Relaxed structures from a DFT study of Co substituting for Ru at the coincidence interface of RuAl(110) with N-terminated TiN(111)

They can include metastable forms and reference structures, such as a clean host or a free molecule. Learned potentials proposed many of the starting structures, and made any amorphous part.

A periodic cell (Al78CoN84Ru77Ti63, net moment 1 μB), relaxed in r2SCAN with the first 68 atoms held:
303
Lattice="-2.9827 8.4365 0 -17.8964 -4.2182 0 0.0428 -0.6317 20.9972" pbc="T T T"
Ti -6.276 -0.769 17.341
Ti -1.321 0.802 17.264
Ti -15.205 1.019 17.34
Ti -4.257 1.421 17.283
Ti -18.213 1.636 17.342
Ti -11.225 5.445 17.327
Ti -3.301 6.458 17.33
Ti -16.229 -4.036 17.393
Ti -11.24 -2.417 17.398
Ti -17.233 -1.185 17.447
Ti -9.238 -0.168 17.371
Ti -12.188 0.432 17.402
Ti -7.21 2.055 17.411
Ti -16.2 3.789 17.416
Ti -5.223 4.242 17.444
Ti -8.235 4.855 17.353
Ti -6.272 7.06 17.384
Ti -14.247 -1.791 17.511
Ti -10.185 2.658 17.452
Ti -13.209 3.204 17.458
Ti -2.273 3.633 17.485
N -17.883 -4.485 18.329
N -19.894 1.172 18.316
N -3.921 3.05 18.325
N -17.866 3.3 18.32
N -6.909 3.782 18.322
N -18.877 -1.853 18.401
N -2.942 0.342 18.428
N -14.887 2.618 18.404
N -9.933 4.431 18.433
N -4.916 5.973 18.383
N -15.898 -2.361 18.492
N -10.828 -0.698 18.526
N -16.986 0.495 18.493
N -5.899 0.877 18.505
N -8.864 1.602 18.53
N -11.845 2.06 18.506
N -12.892 4.904 18.521
N -12.853 -2.908 18.565
N -7.933 -1.406 18.616
N -13.88 -0.031 18.613
N -7.905 6.545 18.618
Ru -12.301 -0.96 19.931
Ru -15.267 -0.964 19.99
Ru -9.402 -0.799 20.03
Ru -6.415 -0.804 19.986
Al -1.974 1.276 20.005
Ru -18.279 -0.886 20.083
Ru -3.489 -0.833 20.1
Al -13.861 1.266 20.127
Ru -9.4 3.31 20.069
Ru -12.399 3.364 20.076
Al -10.833 5.459 20.068
Al -16.813 -3.007 20.161
Al -10.811 -3.02 20.215
Al -19.839 1.221 20.199
Al -16.813 1.253 20.227
Al -10.934 1.277 20.153
Al -7.927 1.266 20.227
Al -4.974 1.277 20.187
Ru -18.278 3.332 20.22
Ru -3.528 3.348 20.229
Ru -15.349 3.351 20.187
Ru -6.46 3.392 20.171
Al -7.901 5.463 20.235
Al -4.966 5.511 20.235
Ru -3.383 7.598 20.181
Al -13.825 -3.034 20.267
Ru -18.413 -2.354 1.169
Ru -15.414 -2.358 1.221
Ru -12.386 -2.333 1.231
Al -16.878 -0.251 1.249
Al -13.912 -0.257 1.247
Ru -15.367 1.837 1.183
Ru -12.415 1.836 1.159
Ru -9.449 1.837 1.209
Ru -18.373 1.87 1.207
Ru -6.46 1.868 1.22
Ru -3.457 1.898 1.182
Al -13.868 3.975 1.247
Al -10.921 3.969 1.207
Ru -12.387 6.115 1.186
Ru -9.462 6.099 1.155
Ru -6.48 6.097 1.248
Ru -3.48 6.084 1.212
Al -10.933 -0.242 1.265
Al -7.915 -0.237 1.278
Al -4.966 -0.227 1.273
Al -2.028 -0.236 1.261
Al -19.904 3.974 1.311
Al -16.866 3.976 1.322
Al -7.979 3.975 1.276
Al -4.991 3.989 1.347
Al -1.935 3.988 1.27
Al -13.907 -2.352 3.347
Al -10.903 -2.352 3.338
Al -16.921 -2.348 3.332
Ru -15.407 -0.243 3.343
Ru -12.42 -0.242 3.347
Al -19.878 1.878 3.343
Al -16.887 1.873 3.329
Al -13.907 1.865 3.323
Al -10.937 1.863 3.328
Al -7.938 1.868 3.342
Al -4.948 1.877 3.341
Al -1.991 1.878 3.333
Ru -12.408 3.971 3.322
Ru -9.452 3.974 3.333
Al -10.92 6.086 3.327
Al -7.97 6.086 3.333
Al -4.963 6.089 3.348
Ru -18.383 -0.235 3.356
Ru -9.429 -0.243 3.359
Ru -6.449 -0.237 3.353
Ru -3.478 -0.231 3.361
Ru -18.387 3.986 3.377
Ru -15.381 3.977 3.357
Ru -6.468 3.976 3.379
Ru -3.461 3.981 3.373
Ru -3.493 8.207 3.361
Ru -12.403 -2.351 5.448
Ru -9.429 -2.354 5.446
Ru -15.413 -2.346 5.443
Ru -12.433 1.872 5.433
Ru -9.421 1.875 5.425
Ru -9.442 6.087 5.449
Ru -6.46 6.094 5.445
Ru -18.411 -2.336 5.462
Al -16.906 -0.234 5.476
Al -13.92 -0.241 5.465
Al -10.926 -0.236 5.457
Al -7.919 -0.235 5.468
Al -4.971 -0.236 5.475
Al -2.004 -0.23 5.473
Ru -18.387 1.888 5.46
Ru -15.412 1.877 5.451
Ru -6.438 1.877 5.47
Ru -3.484 1.881 5.483
Al -19.892 3.993 5.471
Al -16.877 3.99 5.486
Al -13.902 3.977 5.475
Al -10.943 3.973 5.463
Al -7.95 3.983 5.461
Al -4.949 3.991 5.482
Al -1.993 3.992 5.482
Ru -3.474 6.1 5.463
Al -10.881 -2.35 7.544
Al -16.958 -2.329 7.513
Al -13.892 -2.338 7.5
Al -13.961 1.862 7.535
Al -10.897 1.861 7.456
Al -7.909 1.875 7.526
Al -10.924 6.075 7.531
Al -7.974 6.087 7.523
Al -4.951 6.096 7.541
Ru -6.429 -0.25 7.644
Ru -3.505 -0.262 7.616
Ru -18.429 -0.192 7.628
Ru -15.426 -0.236 7.601
Ru -12.412 -0.233 7.589
Ru -9.409 -0.248 7.554
Ru -0.526 -0.233 7.601
Al -19.884 1.903 7.566
Al -16.92 1.896 7.559
Al -4.966 1.883 7.594
Al -2.016 1.885 7.559
Ru -18.393 4.003 7.601
Ru -15.379 3.987 7.638
Ru -12.435 3.951 7.622
Ru -9.427 3.982 7.582
Ru -6.436 4.014 7.595
Ru -3.467 4.013 7.659
Ru -12.467 -2.377 9.615
Co -18.436 -2.32 9.587
Ru -15.489 -2.324 9.582
Al -16.953 -0.259 9.57
Al -10.879 -0.294 9.561
Al -13.907 -0.218 9.596
Al -7.944 -0.249 9.564
Al -2.045 -0.199 9.573
Ru -9.38 1.823 9.628
Ru -12.318 1.867 9.568
Al -10.872 3.936 9.61
Al -7.914 3.946 9.573
Al -16.936 4.011 9.647
Al -19.952 4.078 9.563
Ru -9.378 -2.39 9.699
Al -5.015 -0.247 9.723
Ru -3.429 1.847 9.719
Ru -15.472 1.881 9.714
Ru -6.435 1.905 9.721
Al -4.906 3.94 9.654
Al -1.959 3.924 9.7
Ru -18.488 1.972 9.804
Al -13.879 3.94 9.793
Ru -9.429 6.016 9.809
Ru -6.441 6.016 9.767
Ru -3.539 6.184 9.877
N -7.936 -1.337 11.178
N -1.963 5.243 11.181
N -7.911 6.612 11.183
N -18.834 -1.632 11.297
N -2.93 0.304 11.266
N -16.747 0.485 11.301
N -3.992 3.146 11.289
N -17.838 3.347 11.31
N -6.977 3.602 11.269
N -9.942 4.329 11.289
N -5.016 5.894 11.27
N -2.967 8.08 11.267
N -10.927 -0.769 11.41
N -5.904 0.775 11.358
N -14.86 2.839 11.396
N -12.9 4.864 11.369
N -12.874 -2.97 11.466
N -15.863 -2.32 11.483
N -13.845 -0.187 11.478
N -8.93 1.421 11.476
N -11.921 2.155 11.472
Ti -17.547 -2.8 12.323
Ti -10.618 0.963 12.349
Ti -13.568 1.571 12.31
Ti -2.626 1.999 12.332
Ti -5.653 2.545 12.344
Ti -19.474 2.765 12.303
Ti -14.517 -3.422 12.423
Ti -9.569 -1.854 12.415
Ti -18.524 -0.046 12.439
Ti -7.604 0.349 12.443
Ti -16.5 2.164 12.352
Ti -8.63 3.15 12.384
Ti -3.645 4.769 12.398
Ti -6.599 5.371 12.427
Ti -4.594 7.62 12.389
Ti -12.539 -1.255 12.465
Ti -15.522 -0.653 12.457
Ti -4.614 -0.239 12.466
Ti -11.585 3.785 12.512
Ti -14.52 4.402 12.534
Ti -9.562 5.975 12.455
N -1.306 0.844 13.626
N -4.277 1.442 13.649
N -18.187 1.651 13.628
N -2.288 3.654 13.637
N -5.275 4.227 13.637
N -3.287 6.448 13.612
N -6.271 7.034 13.64
N -16.222 -4.018 13.672
N -11.217 -2.379 13.75
N -14.207 -1.807 13.746
N -17.202 -1.187 13.676
N -6.273 -0.795 13.683
N -9.247 -0.19 13.715
N -12.221 0.426 13.739
N -15.2 1.042 13.697
N -7.258 2.021 13.68
N -10.236 2.625 13.715
N -13.21 3.225 13.743
N -16.201 3.835 13.737
N -8.25 4.834 13.651
N -11.225 5.463 13.693
Ti -17.86 -4.545 14.814
Ti -2.97 0.259 14.842
Ti -15.886 -2.309 14.929
Ti -18.875 -1.715 14.854
Ti -7.902 -1.325 14.908
Ti -10.859 -0.723 14.929
Ti -13.874 -0.135 14.938
Ti -16.871 0.492 14.893
Ti -5.94 0.878 14.884
Ti -19.859 1.107 14.861
Ti -8.911 1.495 14.927
Ti -11.899 2.094 14.938
Ti -14.861 2.699 14.928
Ti -3.936 3.107 14.853
Ti -17.852 3.283 14.868
Ti -6.928 3.707 14.869
Ti -9.894 4.327 14.908
Ti -4.98 5.925 14.871
Ti -7.938 6.529 14.888
Ti -12.89 -2.905 14.982
Ti -12.873 4.942 14.955
N -1.64 -0.853 16.045
N -2.628 1.977 16.049
N -14.534 -3.436 16.126
N -17.536 -2.852 16.058
N -4.614 -0.258 16.103
N -18.535 -0.064 16.097
N -7.589 0.371 16.144
N -13.547 1.546 16.148
N -16.539 2.16 16.106
N -5.603 2.579 16.079
N -19.528 2.79 16.05
N -8.58 3.183 16.116
N -11.556 3.763 16.14
N -3.618 4.776 16.056
N -6.592 5.394 16.08
N -9.565 6 16.111
N -9.565 -1.83 16.154
N -12.555 -1.249 16.19
N -15.546 -0.678 16.166
N -10.563 0.976 16.159
N -14.527 4.361 16.158

A periodic cell (Al78CoN84Ru77Ti63, net moment 1.1 μB), relaxed in r2SCAN with the first 68 atoms held:
303
Lattice="-2.9827 8.4365 0 -17.8964 -4.2182 0 0.0428 -0.6317 20.9972" pbc="T T T"
Ti -6.276 -0.769 17.341
Ti -1.321 0.802 17.264
Ti -15.205 1.019 17.34
Ti -4.257 1.421 17.283
Ti -18.213 1.636 17.342
Ti -11.225 5.445 17.327
Ti -3.301 6.458 17.33
Ti -16.229 -4.036 17.393
Ti -11.24 -2.417 17.398
Ti -17.233 -1.185 17.447
Ti -9.238 -0.168 17.371
Ti -12.188 0.432 17.402
Ti -7.21 2.055 17.411
Ti -16.2 3.789 17.416
Ti -5.223 4.242 17.444
Ti -8.235 4.855 17.353
Ti -6.272 7.06 17.384
Ti -14.247 -1.791 17.511
Ti -10.185 2.658 17.452
Ti -13.209 3.204 17.458
Ti -2.273 3.633 17.485
N -17.883 -4.485 18.329
N -19.894 1.172 18.316
N -3.921 3.05 18.325
N -17.866 3.3 18.32
N -6.909 3.782 18.322
N -18.877 -1.853 18.401
N -2.942 0.342 18.428
N -14.887 2.618 18.404
N -9.933 4.431 18.433
N -4.916 5.973 18.383
N -15.898 -2.361 18.492
N -10.828 -0.698 18.526
N -16.986 0.495 18.493
N -5.899 0.877 18.505
N -8.864 1.602 18.53
N -11.845 2.06 18.506
N -12.892 4.904 18.521
N -12.853 -2.908 18.565
N -7.933 -1.406 18.616
N -13.88 -0.031 18.613
N -7.905 6.545 18.618
Ru -12.301 -0.96 19.931
Ru -15.267 -0.964 19.99
Ru -9.402 -0.799 20.03
Ru -6.415 -0.804 19.986
Al -1.974 1.276 20.005
Ru -18.279 -0.886 20.083
Ru -3.489 -0.833 20.1
Al -13.861 1.266 20.127
Ru -9.4 3.31 20.069
Ru -12.399 3.364 20.076
Al -10.833 5.459 20.068
Al -16.813 -3.007 20.161
Al -10.811 -3.02 20.215
Al -19.839 1.221 20.199
Al -16.813 1.253 20.227
Al -10.934 1.277 20.153
Al -7.927 1.266 20.227
Al -4.974 1.277 20.187
Ru -18.278 3.332 20.22
Ru -3.528 3.348 20.229
Ru -15.349 3.351 20.187
Ru -6.46 3.392 20.171
Al -7.901 5.463 20.235
Al -4.966 5.511 20.235
Ru -3.383 7.598 20.181
Al -13.825 -3.034 20.267
Ru -18.412 -2.357 1.167
Ru -15.411 -2.36 1.22
Ru -12.382 -2.335 1.229
Al -16.874 -0.255 1.247
Al -13.908 -0.259 1.247
Ru -15.364 1.834 1.183
Ru -12.412 1.834 1.161
Ru -9.448 1.834 1.21
Ru -18.371 1.864 1.207
Ru -6.46 1.864 1.22
Ru -3.457 1.894 1.182
Al -13.864 3.971 1.248
Al -10.919 3.965 1.208
Ru -12.385 6.111 1.185
Ru -9.461 6.096 1.154
Ru -6.479 6.093 1.247
Ru -3.479 6.082 1.212
Al -10.929 -0.245 1.266
Al -7.914 -0.24 1.28
Al -4.967 -0.23 1.273
Al -2.028 -0.24 1.26
Al -19.9 3.97 1.308
Al -16.862 3.972 1.319
Al -7.979 3.971 1.277
Al -4.99 3.985 1.348
Al -1.935 3.984 1.268
Al -16.915 -2.357 3.328
Al -13.897 -2.359 3.344
Al -10.897 -2.359 3.338
Ru -15.399 -0.25 3.342
Ru -12.413 -0.249 3.347
Al -19.872 1.87 3.342
Al -16.881 1.865 3.329
Al -13.896 1.858 3.327
Al -10.931 1.855 3.334
Al -7.939 1.861 3.347
Al -4.948 1.871 3.341
Al -1.99 1.868 3.33
Ru -12.401 3.963 3.325
Ru -9.449 3.967 3.334
Al -10.916 6.08 3.327
Al -7.97 6.079 3.333
Al -4.963 6.081 3.346
Ru -9.425 -0.25 3.362
Ru -18.379 -0.246 3.353
Ru -6.447 -0.243 3.355
Ru -3.479 -0.239 3.358
Ru -18.38 3.977 3.371
Ru -15.374 3.969 3.355
Ru -6.468 3.969 3.38
Ru -3.458 3.973 3.372
Ru -3.489 8.197 3.358
Ru -18.405 -2.352 5.449
Ru -15.398 -2.359 5.434
Ru -12.391 -2.363 5.447
Ru -9.42 -2.368 5.444
Ru -15.4 1.863 5.45
Ru -12.418 1.861 5.445
Ru -9.418 1.865 5.443
Ru -9.44 6.077 5.45
Ru -6.46 6.084 5.444
Al -13.905 -0.252 5.463
Al -16.898 -0.247 5.474
Al -10.918 -0.247 5.46
Al -7.915 -0.245 5.474
Al -4.969 -0.245 5.477
Al -2.004 -0.242 5.465
Ru -18.379 1.868 5.462
Ru -6.437 1.868 5.473
Ru -3.481 1.871 5.481
Al -19.881 3.977 5.461
Al -16.864 3.975 5.476
Al -13.89 3.965 5.479
Al -10.934 3.961 5.469
Al -7.95 3.973 5.464
Al -4.953 3.979 5.479
Al -1.984 3.978 5.481
Ru -3.471 6.085 5.458
Al -16.919 -2.354 7.484
Al -10.871 -2.368 7.547
Al -13.874 -2.348 7.498
Al -10.862 1.846 7.495
Al -13.948 1.854 7.537
Al -7.918 1.858 7.534
Al -10.915 6.062 7.535
Al -7.974 6.074 7.525
Al -4.957 6.077 7.538
Ru -9.402 -0.264 7.575
Ru -6.424 -0.259 7.649
Ru -3.501 -0.278 7.617
Ru -0.521 -0.267 7.572
Ru -18.416 -0.216 7.619
Ru -15.409 -0.246 7.594
Ru -12.396 -0.24 7.592
Al -19.871 1.878 7.556
Al -16.907 1.874 7.553
Al -4.968 1.869 7.595
Al -2.02 1.864 7.555
Ru -12.417 3.937 7.631
Ru -18.368 3.98 7.584
Ru -15.369 3.975 7.636
Ru -9.423 3.964 7.604
Ru -6.443 3.995 7.601
Ru -3.473 4.002 7.643
Al -19.913 4.021 9.531
Ru -18.393 -2.367 9.611
Ru -12.451 -2.385 9.623
Ru -15.46 -2.343 9.578
Al -16.927 -0.268 9.57
Al -10.867 -0.286 9.557
Al -13.899 -0.237 9.596
Al -7.949 -0.247 9.562
Al -2.051 -0.214 9.584
Co -9.356 1.794 9.615
Ru -12.306 1.855 9.578
Al -10.848 3.901 9.624
Al -7.931 3.931 9.579
Al -4.91 3.923 9.644
Al -16.922 4 9.64
Ru -9.364 -2.401 9.706
Al -5.012 -0.257 9.729
Ru -3.447 1.838 9.717
Ru -15.462 1.873 9.71
Ru -6.459 1.89 9.729
Al -1.981 3.937 9.67
Ru -18.468 1.951 9.806
Al -13.868 3.931 9.79
Ru -9.432 6.008 9.812
Ru -6.444 5.997 9.766
Ru -3.544 6.162 9.865
N -7.937 -1.335 11.17
N -0.007 -0.321 11.232
N -1.963 5.237 11.182
N -7.913 6.616 11.178
N -2.953 0.301 11.276
N -16.754 0.49 11.305
N -4.004 3.145 11.289
N -17.839 3.348 11.305
N -6.989 3.605 11.262
N -9.925 4.328 11.292
N -5.017 5.906 11.27
N -18.851 -1.629 11.394
N -10.927 -0.766 11.396
N -5.912 0.778 11.362
N -8.956 1.454 11.397
N -14.855 2.834 11.394
N -12.9 4.858 11.37
N -12.872 -2.97 11.47
N -15.873 -2.315 11.478
N -13.843 -0.181 11.479
N -11.911 2.148 11.475
Ti -10.611 0.959 12.346
Ti -13.566 1.571 12.324
Ti -2.636 2.003 12.335
Ti -16.503 2.171 12.349
Ti -5.666 2.553 12.345
Ti -19.491 2.779 12.288
Ti -14.525 -3.415 12.405
Ti -17.538 -2.801 12.383
Ti -9.571 -1.859 12.417
Ti -7.623 0.361 12.405
Ti -8.645 3.145 12.4
Ti -3.653 4.775 12.394
Ti -6.605 5.377 12.426
Ti -4.602 7.624 12.399
Ti -12.539 -1.255 12.466
Ti -15.522 -0.649 12.454
Ti -4.62 -0.235 12.468
Ti -18.532 -0.031 12.456
Ti -11.58 3.779 12.507
Ti -14.517 4.4 12.53
Ti -9.571 5.984 12.459
N -1.315 0.845 13.639
N -18.192 1.663 13.63
N -2.297 3.66 13.646
N -5.282 4.231 13.635
N -8.255 4.837 13.648
N -3.289 6.455 13.607
N -6.279 7.038 13.641
N -16.223 -4.015 13.67
N -11.216 -2.377 13.746
N -14.208 -1.805 13.743
N -17.197 -1.176 13.692
N -6.285 -0.787 13.677
N -9.25 -0.182 13.698
N -12.218 0.428 13.735
N -15.199 1.046 13.697
N -4.288 1.445 13.655
N -7.269 2.022 13.669
N -10.235 2.625 13.712
N -13.208 3.227 13.744
N -16.201 3.837 13.735
N -11.227 5.465 13.689
Ti -17.866 -4.544 14.817
Ti -2.97 0.264 14.841
Ti -15.881 -2.305 14.933
Ti -18.88 -1.71 14.868
Ti -7.907 -1.318 14.903
Ti -10.863 -0.721 14.927
Ti -13.87 -0.13 14.936
Ti -16.868 0.494 14.897
Ti -5.952 0.879 14.88
Ti -19.866 1.12 14.859
Ti -8.912 1.499 14.92
Ti -11.896 2.097 14.938
Ti -14.86 2.7 14.93
Ti -3.944 3.112 14.857
Ti -17.857 3.293 14.864
Ti -6.93 3.711 14.871
Ti -9.898 4.333 14.909
Ti -4.983 5.929 14.866
Ti -7.941 6.532 14.884
Ti -12.889 -2.904 14.977
Ti -12.873 4.946 14.952
N -1.643 -0.851 16.046
N -14.532 -3.433 16.127
N -17.536 -2.849 16.061
N -4.618 -0.256 16.102
N -18.538 -0.058 16.099
N -7.592 0.373 16.143
N -13.546 1.547 16.148
N -2.632 1.979 16.052
N -16.54 2.165 16.105
N -5.608 2.58 16.079
N -19.53 2.794 16.052
N -8.583 3.186 16.114
N -11.556 3.764 16.14
N -3.622 4.778 16.056
N -6.597 5.398 16.079
N -9.567 6.004 16.11
N -9.566 -1.828 16.153
N -12.553 -1.249 16.189
N -15.545 -0.675 16.166
N -10.563 0.976 16.159
N -14.528 4.362 16.157

A periodic cell (Al78CoN84Ru77Ti63, net moment 1.1 μB), relaxed in r2SCAN with the first 68 atoms held:
303
Lattice="-2.9827 8.4365 0 -17.8964 -4.2182 0 0.0428 -0.6317 20.9972" pbc="T T T"
Ti -6.276 -0.769 17.341
Ti -1.321 0.802 17.264
Ti -15.205 1.019 17.34
Ti -4.257 1.421 17.283
Ti -18.213 1.636 17.342
Ti -11.225 5.445 17.327
Ti -3.301 6.458 17.33
Ti -16.229 -4.036 17.393
Ti -11.24 -2.417 17.398
Ti -17.233 -1.185 17.447
Ti -9.238 -0.168 17.371
Ti -12.188 0.432 17.402
Ti -7.21 2.055 17.411
Ti -16.2 3.789 17.416
Ti -5.223 4.242 17.444
Ti -8.235 4.855 17.353
Ti -6.272 7.06 17.384
Ti -14.247 -1.791 17.511
Ti -10.185 2.658 17.452
Ti -13.209 3.204 17.458
Ti -2.273 3.633 17.485
N -17.883 -4.485 18.329
N -19.894 1.172 18.316
N -3.921 3.05 18.325
N -17.866 3.3 18.32
N -6.909 3.782 18.322
N -18.877 -1.853 18.401
N -2.942 0.342 18.428
N -14.887 2.618 18.404
N -9.933 4.431 18.433
N -4.916 5.973 18.383
N -15.898 -2.361 18.492
N -10.828 -0.698 18.526
N -16.986 0.495 18.493
N -5.899 0.877 18.505
N -8.864 1.602 18.53
N -11.845 2.06 18.506
N -12.892 4.904 18.521
N -12.853 -2.908 18.565
N -7.933 -1.406 18.616
N -13.88 -0.031 18.613
N -7.905 6.545 18.618
Ru -12.301 -0.96 19.931
Ru -15.267 -0.964 19.99
Ru -9.402 -0.799 20.03
Ru -6.415 -0.804 19.986
Al -1.974 1.276 20.005
Ru -18.279 -0.886 20.083
Ru -3.489 -0.833 20.1
Al -13.861 1.266 20.127
Ru -9.4 3.31 20.069
Ru -12.399 3.364 20.076
Al -10.833 5.459 20.068
Al -16.813 -3.007 20.161
Al -10.811 -3.02 20.215
Al -19.839 1.221 20.199
Al -16.813 1.253 20.227
Al -10.934 1.277 20.153
Al -7.927 1.266 20.227
Al -4.974 1.277 20.187
Ru -18.278 3.332 20.22
Ru -3.528 3.348 20.229
Ru -15.349 3.351 20.187
Ru -6.46 3.392 20.171
Al -7.901 5.463 20.235
Al -4.966 5.511 20.235
Ru -3.383 7.598 20.181
Al -13.825 -3.034 20.267
Ru -18.411 -2.356 1.168
Ru -15.411 -2.358 1.22
Ru -12.383 -2.335 1.23
Al -16.874 -0.253 1.248
Al -13.909 -0.258 1.247
Ru -15.365 1.836 1.185
Ru -12.413 1.835 1.161
Ru -9.449 1.834 1.211
Ru -18.37 1.866 1.209
Ru -6.461 1.865 1.221
Ru -3.457 1.895 1.181
Al -13.865 3.973 1.248
Al -10.921 3.966 1.208
Ru -12.386 6.113 1.185
Ru -9.462 6.096 1.155
Ru -6.48 6.094 1.247
Ru -3.479 6.083 1.212
Al -10.932 -0.243 1.267
Al -7.916 -0.238 1.28
Al -4.968 -0.229 1.272
Al -2.028 -0.239 1.259
Al -19.9 3.971 1.308
Al -16.862 3.973 1.321
Al -7.98 3.972 1.277
Al -4.991 3.987 1.348
Al -1.934 3.985 1.268
Al -16.915 -2.355 3.329
Al -13.898 -2.357 3.344
Al -10.9 -2.356 3.337
Ru -15.401 -0.247 3.345
Ru -12.416 -0.246 3.347
Al -19.872 1.873 3.341
Al -16.877 1.868 3.337
Al -13.9 1.86 3.328
Al -10.938 1.859 3.336
Al -7.944 1.864 3.349
Al -4.948 1.873 3.339
Al -1.99 1.871 3.329
Ru -12.405 3.968 3.325
Ru -9.452 3.97 3.337
Al -10.919 6.083 3.326
Al -7.972 6.082 3.333
Al -4.964 6.083 3.345
Ru -18.378 -0.242 3.354
Ru -9.43 -0.245 3.362
Ru -6.449 -0.239 3.353
Ru -3.479 -0.236 3.357
Ru -18.38 3.979 3.372
Ru -15.375 3.97 3.358
Ru -6.471 3.971 3.379
Ru -3.458 3.975 3.37
Ru -3.49 8.2 3.357
Ru -15.397 -2.355 5.435
Ru -12.395 -2.357 5.445
Ru -9.425 -2.355 5.442
Ru -18.405 -2.347 5.448
Ru -9.43 1.871 5.44
Ru -9.444 6.083 5.449
Ru -6.462 6.086 5.443
Al -16.896 -0.241 5.477
Al -13.906 -0.25 5.467
Al -10.927 -0.24 5.462
Al -7.919 -0.237 5.471
Al -4.969 -0.241 5.473
Al -2.005 -0.239 5.464
Ru -18.379 1.873 5.461
Ru -15.389 1.868 5.468
Ru -12.432 1.868 5.456
Ru -6.437 1.872 5.469
Ru -3.482 1.875 5.48
Al -19.883 3.982 5.46
Al -16.861 3.977 5.48
Al -13.894 3.974 5.483
Al -10.941 3.967 5.469
Al -7.957 3.976 5.468
Al -4.952 3.983 5.474
Al -1.985 3.982 5.48
Ru -3.472 6.089 5.457
Al -10.876 -2.353 7.544
Al -16.917 -2.344 7.483
Al -13.873 -2.349 7.502
Al -10.933 1.861 7.499
Al -7.905 1.868 7.524
Al -10.921 6.075 7.533
Al -7.978 6.073 7.524
Al -4.955 6.085 7.536
Ru -6.423 -0.258 7.644
Ru -3.503 -0.275 7.614
Ru -0.521 -0.259 7.571
Ru -18.419 -0.211 7.617
Ru -15.404 -0.232 7.601
Ru -12.407 -0.236 7.61
Ru -9.409 -0.247 7.554
Al -19.875 1.884 7.553
Al -16.913 1.879 7.552
Al -13.906 1.865 7.594
Al -4.966 1.874 7.593
Al -2.023 1.868 7.554
Ru -18.372 3.987 7.582
Ru -15.366 3.971 7.648
Ru -12.426 3.956 7.647
Ru -9.439 3.967 7.597
Ru -6.438 4.006 7.593
Ru -3.474 4.007 7.642
Al -19.915 4.027 9.53
Ru -18.392 -2.36 9.608
Ru -12.449 -2.394 9.631
Ru -15.46 -2.338 9.577
Al -16.932 -0.267 9.572
Al -10.877 -0.295 9.551
Al -7.94 -0.258 9.56
Al -13.892 -0.229 9.597
Al -2.052 -0.208 9.579
Co -12.276 1.836 9.614
Ru -9.376 1.811 9.627
Al -10.896 3.9 9.627
Al -7.917 3.941 9.573
Al -4.909 3.929 9.645
Al -16.93 4.001 9.639
Ru -9.375 -2.39 9.704
Al -5.013 -0.255 9.728
Ru -3.446 1.842 9.72
Ru -15.49 1.868 9.713
Ru -6.441 1.896 9.723
Al -1.984 3.941 9.668
Ru -18.482 1.956 9.795
Al -13.855 3.902 9.783
Ru -9.437 6.003 9.811
Ru -6.44 6.006 9.766
Ru -3.543 6.168 9.867
N -7.941 -1.34 11.177
N -0.005 -0.323 11.233
N -1.96 5.238 11.181
N -7.915 6.611 11.18
N -2.951 0.3 11.274
N -16.745 0.49 11.306
N -3.995 3.146 11.292
N -17.837 3.343 11.304
N -6.979 3.602 11.267
N -9.947 4.325 11.286
N -5.016 5.902 11.27
N -18.849 -1.63 11.393
N -10.931 -0.762 11.397
N -5.912 0.773 11.364
N -11.932 2.166 11.401
N -14.843 2.828 11.382
N -12.893 4.859 11.356
N -12.876 -2.966 11.473
N -15.872 -2.316 11.477
N -13.844 -0.169 11.473
N -8.934 1.421 11.477
Ti -10.626 0.972 12.326
Ti -13.559 1.573 12.327
Ti -2.63 2.001 12.338
Ti -5.655 2.546 12.343
Ti -19.487 2.777 12.286
Ti -14.526 -3.416 12.407
Ti -17.536 -2.803 12.383
Ti -9.569 -1.854 12.419
Ti -7.607 0.348 12.441
Ti -16.497 2.17 12.355
Ti -8.632 3.151 12.385
Ti -3.648 4.773 12.394
Ti -6.602 5.372 12.427
Ti -4.601 7.622 12.397
Ti -12.539 -1.25 12.464
Ti -15.522 -0.651 12.454
Ti -4.618 -0.24 12.468
Ti -18.528 -0.032 12.456
Ti -11.589 3.783 12.508
Ti -14.518 4.402 12.516
Ti -9.567 5.974 12.453
N -1.314 0.844 13.639
N -18.19 1.663 13.63
N -2.294 3.66 13.647
N -5.278 4.229 13.636
N -8.253 4.834 13.649
N -3.287 6.454 13.607
N -6.276 7.035 13.641
N -16.221 -4.016 13.67
N -11.218 -2.378 13.741
N -14.206 -1.804 13.742
N -17.196 -1.176 13.69
N -6.278 -0.796 13.684
N -9.252 -0.189 13.712
N -12.22 0.433 13.728
N -15.197 1.046 13.694
N -4.285 1.442 13.655
N -7.261 2.021 13.679
N -10.241 2.624 13.704
N -13.209 3.226 13.736
N -16.199 3.836 13.733
N -11.228 5.462 13.689
Ti -17.865 -4.544 14.817
Ti -2.969 0.262 14.841
Ti -15.88 -2.306 14.934
Ti -18.877 -1.71 14.868
Ti -7.906 -1.327 14.904
Ti -10.863 -0.72 14.926
Ti -13.875 -0.131 14.938
Ti -16.864 0.495 14.896
Ti -5.948 0.878 14.887
Ti -19.864 1.118 14.859
Ti -8.916 1.495 14.923
Ti -11.897 2.095 14.933
Ti -14.857 2.702 14.926
Ti -3.942 3.11 14.857
Ti -17.857 3.293 14.863
Ti -6.93 3.707 14.869
Ti -9.897 4.328 14.905
Ti -12.876 4.941 14.949
Ti -4.982 5.929 14.867
Ti -7.939 6.529 14.888
Ti -12.888 -2.905 14.977
N -1.642 -0.852 16.047
N -14.532 -3.434 16.127
N -17.536 -2.85 16.061
N -4.616 -0.258 16.103
N -18.536 -0.059 16.099
N -7.592 0.37 16.144
N -13.546 1.547 16.148
N -2.631 1.979 16.052
N -16.54 2.165 16.105
N -5.606 2.579 16.08
N -19.528 2.793 16.052
N -8.583 3.183 16.114
N -11.557 3.764 16.138
N -3.62 4.778 16.056
N -6.594 5.395 16.08
N -9.567 6 16.11
N -9.567 -1.83 16.152
N -12.554 -1.249 16.188
N -15.545 -0.676 16.167
N -10.564 0.976 16.158
N -14.528 4.362 16.157
